Task: estimate the DFT-PBE result for EuBeF4 (Cmcm).
Answer: site magnetic moment (max.) 6.74 Bohr magnetons, spontaneous magnetization 0.87 T and min(E_non-FM) − EFM 0.0 meV per magnetic atom

Q: What does DFT-r2SCAN give for V4GaSiSb2 (I4/mcm)?
A: The site magnetic moment (max.) is 1.78 Bohr magnetons, the spontaneous magnetization is 0.00 T, the absolute DOS spin polarization at EF is 0.0 % and the min(E_non-FM) − EFM is -120.9 meV per magnetic atom.

Q: What does DFT-r2SCAN give for EuRhGeH (P4/nmm)?
A: The site magnetic moment (max.) is 6.52 Bohr magnetons, the spontaneous magnetization is 1.18 T, the absolute DOS spin polarization at EF is 75 % and the min(E_non-FM) − EFM is 9 meV per magnetic atom.

Q: What does DFT-PBE give for NaCeSi2N4 (I-4)?
A: The site magnetic moment (max.) is 0.93 Bohr magnetons, the spontaneous magnetization is 0.12 T and the min(E_non-FM) − EFM is 1 meV per magnetic atom.

Q: What does DFT-PBE give for CaMnCoGe2 (P4/mmm)?
A: The site magnetic moment (max.) is 2.22 Bohr magnetons, the spontaneous magnetization is 0.00 T, the absolute DOS spin polarization at EF is 0.0 % and the min(E_non-FM) − EFM is -10 meV per magnetic atom.

Q: What does DFT-r2SCAN give for rhenium hexachloride (ReCl6) (Fm-3m)?
A: The site magnetic moment (max.) is 0.64 Bohr magnetons, the spontaneous magnetization is 0.05 T, the absolute DOS spin polarization at EF is 100 % and the min(E_non-FM) − EFM is 20 meV per magnetic atom.

Q: What does DFT-r2SCAN give for LiFeRuO4 (Imma)?
A: The site magnetic moment (max.) is 3.51 Bohr magnetons, the spontaneous magnetization is 0.48 T and the min(E_non-FM) − EFM is 19 meV per magnetic atom.

Task: estimate the r2SCAN+U result for ErYbVO4 (P-421m) (remark: 4f moments left out; the magnetic order is undecided).
Answer: site magnetic moment (max.) 1.66 Bohr magnetons, spontaneous magnetization 0.27 T, absolute DOS spin polarization at EF 100 % and min(E_non-FM) − EFM 0.0 meV per magnetic atom

Q: What does DFT-HSE06 give for MnCN2 (Fdd2)?
A: The site magnetic moment (max.) is 4.07 Bohr magnetons, the spontaneous magnetization is 0.00 T and the min(E_non-FM) − EFM is -72 meV per magnetic atom.

Q: What does r2SCAN+U give for Ni7O8 (C2/m) (remark: the magnetic order is undecided)?
A: The site magnetic moment (max.) is 1.66 Bohr magnetons, the spontaneous magnetization is 0.16 T, the absolute DOS spin polarization at EF is 100 % and the min(E_non-FM) − EFM is -71 meV per magnetic atom.

Task: estimate the DFT-r2SCAN result for NaGdSiS4 (Pnma) (remark: the magnetic order is undecided).
Answer: site magnetic moment (max.) 6.96 Bohr magnetons, spontaneous magnetization 0.48 T and min(E_non-FM) − EFM 0.0 meV per magnetic atom

Task: estimate the r2SCAN+rVV10 result for NaFeSe2 (C2/c).
Answer: site magnetic moment (max.) 3.35 Bohr magnetons and spontaneous magnetization 0.00 T

Task: estimate the DFT-r2SCAN result for O3-NaVS2.
Answer: site magnetic moment (max.) 1.68 Bohr magnetons, spontaneous magnetization 0.00 T and min(E_non-FM) − EFM -11 meV per magnetic atom

Task: estimate the DFT-r2SCAN result for Eu2Hf2O5S2 (I4/mmm) (remark: the magnetic order is undecided).
Answer: site magnetic moment (max.) 6.21 Bohr magnetons, spontaneous magnetization 0.75 T, absolute DOS spin polarization at EF 98 % and min(E_non-FM) − EFM 0.0 meV per magnetic atom

Q: What does r2SCAN+U give for FeCrO2(OH)2 (P21)?
A: The site magnetic moment (max.) is 3.92 Bohr magnetons, the spontaneous magnetization is 0.00 T and the min(E_non-FM) − EFM is -99 meV per magnetic atom.

Task: estimate the DFT-r2SCAN result for ThCm2O5 (R-3m).
Answer: site magnetic moment (max.) 6.36 Bohr magnetons, spontaneous magnetization 0.00 T and min(E_non-FM) − EFM -18 meV per magnetic atom

Q: What does r2SCAN+U give for NiPdF4 (I41md)?
A: The site magnetic moment (max.) is 1.74 Bohr magnetons, the spontaneous magnetization is 0.00 T and the min(E_non-FM) − EFM is -48 meV per magnetic atom.

Q: What does DFT-PBE give for A15 V3Al?
A: The site magnetic moment (max.) is 0.22 Bohr magnetons, the spontaneous magnetization is 0.20 T, the absolute DOS spin polarization at EF is 17 % and the min(E_non-FM) − EFM is 1.7 meV per magnetic atom.

Task: estimate the r2SCAN+U result for Co2O(AsO4) (C2/c).
Answer: site magnetic moment (max.) 2.92 Bohr magnetons, spontaneous magnetization 0.00 T and min(E_non-FM) − EFM -104 meV per magnetic atom

Task: estimate the r2SCAN+U result for SmCrTeO6 (P-31c) (remark: 4f moments left out).
Answer: site magnetic moment (max.) 2.43 Bohr magnetons, spontaneous magnetization 0.00 T and min(E_non-FM) − EFM -5 meV per magnetic atom

Task: estimate the DFT-r2SCAN result for ScUO4 (P2/c).
Answer: site magnetic moment (max.) 0.89 Bohr magnetons, spontaneous magnetization 0.00 T and min(E_non-FM) − EFM -1 meV per magnetic atom

Task: estimate the DFT-r2SCAN result for GdTaRu2 (Fm-3m).
Answer: site magnetic moment (max.) 7.02 Bohr magnetons, spontaneous magnetization 1.17 T, absolute DOS spin polarization at EF 19 % and min(E_non-FM) − EFM 4 meV per magnetic atom

Task: estimate the r2SCAN+U result for Mn2AlNbO6 (R3).
Answer: site magnetic moment (max.) 4.18 Bohr magnetons, spontaneous magnetization 0.00 T and min(E_non-FM) − EFM -31.7 meV per magnetic atom

Task: estimate the PBE0 result for KF2 (I4/mmm).
Answer: site magnetic moment (max.) 0.48 Bohr magnetons, spontaneous magnetization 0.22 T and min(E_non-FM) − EFM 0.0 meV per magnetic atom

Task: estimate the r2SCAN+rVV10 result for K2AgFeI6 (C2).
Answer: site magnetic moment (max.) 3.68 Bohr magnetons, spontaneous magnetization 0.00 T and min(E_non-FM) − EFM -7 meV per magnetic atom

Task: estimate the DFT-r2SCAN result for LiCaNiF6 (C2/c) (remark: the magnetic order is undecided).
Answer: site magnetic moment (max.) 0.85 Bohr magnetons, spontaneous magnetization 0.00 T and min(E_non-FM) − EFM 0.0 meV per magnetic atom

Q: What does DFT-PBE give for MnFe3Si2 (P-3m1)?
A: The site magnetic moment (max.) is 2.45 Bohr magnetons, the spontaneous magnetization is 0.54 T, the absolute DOS spin polarization at EF is 99 % and the min(E_non-FM) − EFM is 8 meV per magnetic atom.

Q: What does r2SCAN+U give for FeCrVO7 (P-1) (remark: the magnetic order is undecided)?
A: The site magnetic moment (max.) is 3.98 Bohr magnetons, the spontaneous magnetization is 0.00 T and the min(E_non-FM) − EFM is -5 meV per magnetic atom.

Q: What does DFT-r2SCAN give for Mn2PbAs2 (I4/mmm)?
A: The site magnetic moment (max.) is 3.86 Bohr magnetons, the spontaneous magnetization is 0.00 T, the absolute DOS spin polarization at EF is 0.0 % and the min(E_non-FM) − EFM is -295 meV per magnetic atom.

Q: What does DFT-r2SCAN give for Y2MnSi2 (Ibam)?
A: The site magnetic moment (max.) is 3.35 Bohr magnetons, the spontaneous magnetization is 0.00 T, the absolute DOS spin polarization at EF is 0.0 % and the min(E_non-FM) − EFM is -157 meV per magnetic atom.

Task: estimate the DFT-r2SCAN result for GdBeB (P-6m2).
Answer: site magnetic moment (max.) 7.14 Bohr magnetons, spontaneous magnetization 1.97 T, absolute DOS spin polarization at EF 28 % and min(E_non-FM) − EFM 102 meV per magnetic atom

Task: estimate the DFT-PBE result for rock-salt europium(II) sulfide.
Answer: site magnetic moment (max.) 6.72 Bohr magnetons, spontaneous magnetization 1.62 T, absolute DOS spin polarization at EF 81 % and min(E_non-FM) − EFM 25 meV per magnetic atom
When it is measured, the saturation magnetisation is 1.488 T (low temperature, T to 0 K).